First-principles data

## orthorhombic ordered Cs₀.₅K₀.₅CdF₃ (No. 26)
r²SCAN+rVV10 results
mass density: 5.00 g/cm3
decomposition energy (negative if stable): 12 meV/atom
E_coh: 3.71 eV/atom

## SrHgCdF6 (P-62c)
r²SCAN+rVV10 results
mass density: 7.46 g/cm3
decomposition energy (negative if stable): 4 meV/atom
E_coh: 3.86 eV/atom

## cubic Ti₃VN₄ (No. 221)
r2SCAN results
magnetization M: 0.00 μB/atom

## tetragonal ordered Rb₀.₅Na₀.₅MnAs (No. 129)
r2SCAN results
computed minimum direct band gap: 1.08 eV

## monoclinic Cs₈Co₂S₅Br₃ (No. 8)
r²SCAN+rVV10 results
remark: the magnetic order is undecided
maximum local magnetic moment: 2.30 Bohr magnetons
spontaneous magnetization: 0.00 T
magnetic energy difference ΔE = E_other − E_FM (lowest-energy other order): -85 meV per magnetic atom

## triclinic (P₃N₃Br₆)(Br₂) (No. 1)
r2SCAN results
volume: 32.8 Å³/atom

## rhombohedral Mn₂Pb₁₅Se₃ (No. 166)
r²SCAN+rVV10 results
remark: the magnetic order is undecided
magnetization M: 0.00 μB/atom

## rhombohedral CaLu₂O₄ (No. 160)
r2SCAN results
mass density: 7.88 g/cm3
decomposition energy (negative if stable): 166 meV/atom
E_coh: 6.67 eV/atom
experimental value: CaLu2O4 (CaFe2O4 type, Pnma): density = 8.09 g/cm³ (single crystal, X-ray diffraction)

## tetragonal PbSe (No. 129)
r²SCAN+rVV10 results
mass density: 8.39 g/cm3
decomposition energy (negative if stable): 167 meV/atom
E_coh: 3.40 eV/atom
experimental value: PbSe (Fm-3m): cohesive energy = 523 kJ/mol (heats of formation); PbSe (rock salt, Fm-3m): density = 8.26 g/cm³

## Ga2AsP (P3m1)
r²SCAN with spin-orbit coupling results
spin-orbit split-off energy Δ_SO (r2SCAN): 0.237 eV
spin splitting at the top of the valence band with the r2SCAN meta-GGA: 0.000 meV
Rashba parameter at the VBM (r2SCAN): 0.00 eV Å
r²SCAN spin-splitting energy ΔE at the CBM: 0.000 meV
r2SCAN Rashba coefficient α_R at the CBM: 0.00 eV Å

## hexagonal CuCN (No. 186)
HSE06 results
computed band gap: 2.69 eV

## monoclinic Rb₄PdZnSb₂ (No. 12)
HSE06 results
computed minimum direct band gap: 1.71 eV

## orthorhombic LiPbInO₄ (No. 74)
r2SCAN results
magnetization M: 0.00 μB/atom

## Na3ScIr2O9 (C2/c)
r2SCAN results
heat of formation: -1.64 eV/atom

## tetragonal BeCN₂ (No. 119), compare: structure
PBE results
PBE-optimized volume: 9.66 Å³/atom
GGA-PBE formation energy E_form: -0.427 eV/atom

## PaNTe (Pmmn)
HSE06 results
computed band gap: 0.57 eV